Calculated properties

Calculations on tetragonal KLi2BN2 (I4/mmm) with DFT (PBEsol) yield a lowest optical phonon at the zone centre (negative if imaginary) of 94.67 cm⁻¹, a mean electronic relative permittivity of 3.576, a mean lattice thermal conductivity at 300 K of 4.238 W/(m K), a lattice thermal conductivity across the c axis at 300 K of 4.875 W/(m K), a mean lattice thermal conductivity at 300 K with a single isotope of each element of 4.271 W/(m K) and a long-wavelength refractive index (mean over directions) of 1.891. Calculations on cubic Mg3NSb (Pm-3m) with DFT-LDA yield a formation energy of -0.8 eV per atom. Calculations on tetragonal K-Rb-Mg-Bi compound KRb3Mg4Bi4 (I4mm) with DFT (PBEsol) yield a transverse speed of sound in a polycrystal of 1.591 km/s and an elastic Debye temperature of 161.2 K. Calculations on orthorhombic SrO3 (strontium oxide) (Aea2) with HSE06+BSE yield a binding energy of the lowest direct exciton of 2.558 eV.